Computed values

With LAK on r2SCAN geometries, we obtain for an In atom (neighbours O at 2.09, 2.15, 2.18, 2.20, 2.25 and 2.26 Å; nearest metal Ga at 2.79 Å; 4.91 Å from the defect) at an O vacancy holding one H (charge 0; as H on metal; the missing O was bonded to 2 In and 1 Zn; nearest metals In at 1.9 Å, In at 2.3 Å, Zn at 2.4 Å, In at 3.2 Å and Zn at 3.3 Å) in low-density non-crystalline InGaZnO<sub>4</sub> (mass density 5.53 g/cm³) (remark: a learned potential made the glass; this form is never the stable one in HSE06) a s-orbital spin population in the atom's PAW sphere of 0.002 electrons, a p-projected spin density integrated over the atomic PAW sphere of 0.000 electrons and a local d spin magnetization in the PAW sphere of 0.001 electrons. Calculations on an O atom (neighbours Ga at 1.91 Å (which has 3 O), Zn at 1.95 Å (4 O), In at 2.37 Å (5 O), In at 2.38 Å (5 O); 2.19 Å from the defect) at an O vacancy (charge +1; the missing O was bonded to 2 In and 2 Ga; nearest metals Ga at 1.8 Å, Ga at 2.1 Å, In at 2.2 Å, In at 2.5 Å and Zn at 3.3 Å) in a-In–Ga–Zn–O with cation ratio In:Ga:Zn = 2:3:1 with HSE06 on r2SCAN geometries (remark: a learned potential made the glass; this form is never the stable one in HSE06) yield a s-orbital spin population in the atom's PAW sphere of 0.012 electrons and a p-projected spin density integrated over the atomic PAW sphere of 0.066 electrons. With HSE06 on r2SCAN geometries, we obtain for a Ga atom (neighbours O at 1.80, 1.83, 1.85 and 1.90 Å; nearest metal Ga at 2.78 Å; 4.29 Å from the defect) at an O vacancy (charge +1; the missing O was bonded to 2 Ga; nearest metals Ga at 1.9 Å, Ga at 2.9 Å, Ga at 3.1 Å, Ga at 3.4 Å and Ga at 3.5 Å) in Ga<sub>2</sub>O<sub>3</sub> in the amorphous phase (remark: a learned potential made the glass; this form is never the stable one in HSE06) a s-orbital spin population in the atom's PAW sphere of 0.001 electrons, a p-projected spin density integrated over the atomic PAW sphere of 0.001 electrons and a local d spin magnetization in the PAW sphere of 0.000 electrons. With r2SCAN, we obtain for a Ga atom (neighbours O at 1.82, 1.85, 1.87 and 1.87 Å; nearest metal Ga at 2.79 Å; 4.12 Å from the defect) at an O vacancy (charge +1; the missing O was bonded to 3 Ga; nearest metals Ga at 1.6 Å, Ga at 2.3 Å, Ga at 2.5 Å, Ga at 2.9 Å and Ga at 3.3 Å) in amorphous gallium zinc oxide with an atomic Ga:Zn ratio of 5:1 (remark: a learned potential made the glass; it may ionize in a larger cell; this form is never the stable one in HSE06) a s-orbital spin population in the atom's PAW sphere of 0.007 electrons, a p-projected spin density integrated over the atomic PAW sphere of 0.004 electrons and a local d spin magnetization in the PAW sphere of 0.001 electrons. With LAK on r2SCAN geometries, we obtain for a Ga atom (neighbours O at 1.82, 1.85, 1.86 and 1.89 Å; nearest metal Ga at 3.09 Å; 4.36 Å from the defect) at an O vacancy (charge +1; the missing O was bonded to 3 Ga; nearest metals Ga at 1.8 Å, Ga at 2.2 Å, Ga at 2.2 Å, Ga at 2.7 Å and Ga at 3.4 Å) in amorphous indium gallium oxide with an atomic In:Ga ratio of 1:5 (remark: a learned potential made the glass; this form is never the stable one in HSE06) a s-orbital spin population in the atom's PAW sphere of 0.005 electrons, a p-projected spin density integrated over the atomic PAW sphere of 0.004 electrons and a local d spin magnetization in the PAW sphere of 0.001 electrons. Calculations on a Zn atom (neighbours O at 1.85, 1.97 and 1.97 Å; nearest metal Ga at 2.71 Å; 2.04 Å from the defect) at an O vacancy (charge +1; the missing O was bonded to 1 Ga and 2 Zn; nearest metals Ga at 1.7 Å, Zn at 2.0 Å, Zn at 2.1 Å, Zn at 2.9 Å and Zn at 3.8 Å) in amorphous gallium zinc oxide with an atomic Ga:Zn ratio of 1:1 with LAK on r2SCAN geometries (remark: a learned potential made the glass; this form is never the stable one in HSE06) yield a s-orbital spin population in the atom's PAW sphere of 0.004 electrons, a p-projected spin density integrated over the atomic PAW sphere of 0.014 electrons and a local d spin magnetization in the PAW sphere of 0.014 electrons. With LAK on r2SCAN geometries, we obtain for an O atom (neighbours Ga at 1.83 Å (which has 4 O), Ga at 1.84 Å (3 O), Zn at 2.07 Å (5 O); 3.01 Å from the defect) at an O vacancy (charge +1; the missing O was bonded to 3 Ga; nearest metals Ga at 1.8 Å, Ga at 1.8 Å, Ga at 2.6 Å, Ga at 3.5 Å and Ga at 3.5 Å) in amorphous Ga-Zn oxide (Ga:Zn = 2:1) (remark: a learned potential made the glass; this form is never the stable one in HSE06) a s-orbital spin population in the atom's PAW sphere of 0.006 electrons and a p-projected spin density integrated over the atomic PAW sphere of 0.059 electrons. With r2SCAN, we obtain for an In atom (neighbours O at 2.11, 2.12, 2.13, 2.16, 2.33 and 2.39 Å; nearest metal Zn at 3.03 Å; 4.4 Å from the defect) at an O vacancy (charge +1; the missing O was bonded to 2 In, 1 Ga and 1 Zn; nearest metals Ga at 1.8 Å, In at 2.0 Å, Zn at 2.4 Å, In at 2.7 Å and In at 3.6 Å) in a-In–Ga–Zn–O with cation ratio In:Ga:Zn = 5:1:6 (remark: a learned potential made the glass; this form is never the stable one in HSE06) a s-orbital spin population in the atom's PAW sphere of 0.004 electrons, a p-projected spin density integrated over the atomic PAW sphere of 0.004 electrons and a local d spin magnetization in the PAW sphere of 0.001 electrons. With LAK on r2SCAN geometries, we obtain for an O atom (neighbours Zn at 1.93 Å (which has 4 O), In at 2.14 Å (6 O), In at 2.15 Å (5 O); 5.01 Å from the defect) at an O vacancy holding two H (charge +1; as two H on metals; the missing O was bonded to 4 Zn; nearest metals Zn at 1.8 Å, Zn at 2.1 Å, Zn at 2.5 Å, Zn at 2.8 Å and Ga at 3.4 Å) in a-In–Ga–Zn–O with cation ratio In:Ga:Zn = 1:3:6 (remark: a learned potential made the glass; the structure isn't a minimum in HSE06; this form is never the stable one in HSE06) a s-orbital spin population in the atom's PAW sphere of 0.003 electrons and a p-projected spin density integrated over the atomic PAW sphere of 0.145 electrons. Calculations on an In atom (neighbours O at 2.06, 2.09, 2.17, 2.17 and 2.46 Å; nearest metal Ga at 3.11 Å; 3.68 Å from the defect) at an O vacancy holding one H (charge 0; as H on metal; the missing O was bonded to 2 In and 1 Ga; nearest metals In at 1.9 Å, In at 2.0 Å, Ga at 2.7 Å, In at 3.4 Å and In at 3.6 Å) in amorphous indium gallium oxide with an atomic In:Ga ratio of 2:1 with LAK on r2SCAN geometries (remark: a learned potential made the glass; it may ionize in a larger cell; this form is never the stable one in HSE06) yield a s-orbital spin population in the atom's PAW sphere of 0.005 electrons, a p-projected spin density integrated over the atomic PAW sphere of 0.014 electrons and a local d spin magnetization in the PAW sphere of 0.009 electrons. With LAK on r2SCAN geometries, we obtain for an In atom (neighbours O at 2.08, 2.19, 2.20, 2.21 and 2.25 Å; nearest metal Zn at 3.01 Å; 5.06 Å from the defect) at an O vacancy (charge +1; the missing O was bonded to 2 In and 1 Ga; nearest metals In at 1.9 Å, In at 2.0 Å, Ga at 2.8 Å, In at 3.2 Å and In at 4.0 Å) in a-In–Ga–Zn–O with cation ratio In:Ga:Zn = 4:1:1 (remark: a learned potential made the glass; it may ionize in a larger cell; this form is never the stable one in HSE06) a s-orbital spin population in the atom's PAW sphere of 0.003 electrons, a p-projected spin density integrated over the atomic PAW sphere of 0.001 electrons and a local d spin magnetization in the PAW sphere of 0.000 electrons.